DFT results

r2SCAN+rVV10 predicts that Li3GaP2 in Cmce has a ΔEf of -0.74 eV atom⁻¹.